Compound  Space group  Method  Shear modulus (Hill average) [GPa]  Young's modulus (Hill average) [GPa]  Poisson's ratio (Hill average)
Al$_{2}$S$_{3}$  Cmc2$_{1}$, No. 36  PET-OMat-S+D3(BJ) (machine-learned potential)  28.04  70.02  0.249